DFT results

Task: estimate the r2SCAN+SOC result for Ca2PdIn in P4/mmm, tetragonal.
Answer: volume per atom 24.7 Å³/atom

Task: estimate the PBEsol result for Ni6Co2Cu3Al in Immm, orthorhombic.
Answer: volume per atom 10.8 Å³/atom